Q: What does r2SCAN+rVV10 give for sodium barium titanium selenide (Na2BaTiSe4) (I-42m)?
A: The electron mass (in the ab plane) is 1.5 m_e and the electron mass (along c) is 2.8 m_e.

Q: What does r2SCAN+rVV10 give for ordered GeSe1.5S0.5 (Cm)?
A: The hole mass (at 11° from c) is 1.4 m_e, the hole mass (along b) is 1.8 m_e and the hole mass (at 11° from the normal to the bc plane) is 2.5 m_e.